First-principles data

With HSE06 on r2SCAN+rVV10 geometries, we obtain for an unsupported 4-cation-layer (010) slab cleaved from ferroelectric o-ZrO₂ (Pca21) (polar axis: c, adsorbates: none) (remark: this method missed its lab check; the k-mesh can miss a band edge) a depth of the bulk valence band maximum below the average of the two surface vacuum levels of 8.39 eV.